First-principles data

When the (10-14) Fe5Ge2 surface (R-3m) is calculated with r2SCAN+rVV10, the surface energy is 2.0 J/m2. When CuAsTe (Pnma) is calculated with r2SCAN, the volume is 25 Å³/atom. We ran r2SCAN on Ti3V2Ge3 (P6_3/mcm) and found that its formation energy is -0.7 eV/atom. When 6H-Ba3Cr2MoO9 is calculated with r2SCAN+U, the shear modulus is 85 GPa and the Young's modulus is 213 GPa. We ran r2SCAN on Mg3WN4 (Pmn2_1) (substrate: ZnO(0001)) and found that its strain at the best simple match to ZnO(0001) is 3.9 % and its smallest cell that fits ZnO(0001) within 2% is 181 Å². When Zr3Tc2Zn (P-3m1) is calculated with the RPA on formation and cohesion (on r2SCAN's orbitals) (remark: from hcp Zr), the formation energy by the RPA is -0.38 eV per atom. When Ba11Cd6Sb12 (C2/m) is calculated with r2SCAN+rVV10, the shear modulus is 23 GPa and the Young's modulus is 56 GPa. We ran r2SCAN on the (110) Be2SnGeP4 surface (I-4) and found that its surface energy is 1.0 J/m2.